Calculated properties

Crystal, Symmetry, Theory, Result
Bi2LaO4I, "P4/mmm, no. 123", HSE06, computed minimum direct band gap 2.49 eV; computed band gap including spin-orbit coupling 1.63 eV
AlInTeO6, "P312, no. 149", HSE06, computed minimum direct band gap 2.83 eV; mass per unit volume 6.44 g cm⁻³; energy relative to competing phases 202 meV atom⁻¹
Al2BaF8, "C2/m, no. 12", HSE06, computed minimum direct band gap 9.61 eV
NbNaN2, "Fd-3m, no. 227", HSE06, computed minimum direct band gap 0.61 eV